Calculated properties

1. tetragonal Cr₂Tl [I4/mmm], neutral thallium monovacancy, 27 atoms per supercell: r²SCAN density of states within about 0.4 eV of the Fermi level 0.843 states/eV per atom
2. Hf5C2N3 [R-3m], Si substituting for C, 16.7% Si: PBE density of states within about 0.4 eV of the Fermi level 0.257 states/eV per atom
3. trigonal ordered Ta₀.₇₅Nb₀.₂₅SiC₂ [P3m1], neutral carbon monovacancy (site 1 of 8), 48 atoms per supercell: PBE density of states within about 0.4 eV of the Fermi level 0.280 states/eV per atom
4. hexagonal barium disilicide [P6/mmm]: PBE density of states within about 0.4 eV of the Fermi level 0.528 states/eV per atom
5. ZrReSi [P31m], neutral H interstitial, 27-atom cell: LDA density of states within about 0.4 eV of the Fermi level 0.204 states/eV per atom
6. marcasite chromium diantimonide, substitutional selenium on the antimony site, on 1 of 16 sublattice sites: SCAN (remark: not the ground state) density of states within about 0.4 eV of the Fermi level 0.288 states/eV per atom, spin polarisation near the Fermi level -14.66 %, net spin moment of the cell 23.98 μB, largest spin moment on one atom 3.321 μB
7. trigonal FePtNi [P3m1]: PBEsol density of states within about 0.4 eV of the Fermi level 0.968 states/eV per atom, spin polarisation near the Fermi level -49.47 %, largest spin moment on one atom 2.775 μB
8. hexagonal Mg₂In [P6̄2m]: revPBE density of states within about 0.4 eV of the Fermi level 0.382 states/eV per atom
9. hexagonal ordered Ba₀.₇₅Sr₀.₂₅ [P6₃/mmc], neutral nitrogen interstitial defect, 24 atoms per supercell: PBE density of states within about 0.4 eV of the Fermi level 1.209 states/eV per atom
10. δ′-niobium mononitride: PBEsol density of states within about 0.4 eV of the Fermi level 0.216 states/eV per atom
11. orthorhombic TiIrO₄ [Cmmm], substitutional indium on the iridium site, on 1 of 4 sublattice sites: PBEsol density of states within about 0.4 eV of the Fermi level 0.367 states/eV per atom
12. Ga3AlN3As [P3m1]: PBE (remark: doubtful) density of states within about 0.4 eV of the Fermi level 0.109 states/eV per atom
13. cubic ordered Hf₀.₅Zr₀.₅Mo₂ [F4̄3m]: RPBE density of states within about 0.4 eV of the Fermi level 0.619 states/eV per atom
14. monoclinic Fe₃PtPdNi [Pm]: BLYP density of states within about 0.4 eV of the Fermi level 0.768 states/eV per atom, spin polarisation near the Fermi level -40.96 %, largest spin moment on one atom 2.781 μB
15. monoclinic Hf₄TiC₂N₃ [Cm], neutral titanium-on-hafnium antisite (site 1 of 4), 30 atoms per supercell: PBEsol density of states within about 0.4 eV of the Fermi level 0.242 states/eV per atom
16. orthorhombic ordered Ba₀.₅Ca₀.₅Ga₄ [Cmmm]: LDA density of states within about 0.4 eV of the Fermi level 0.293 states/eV per atom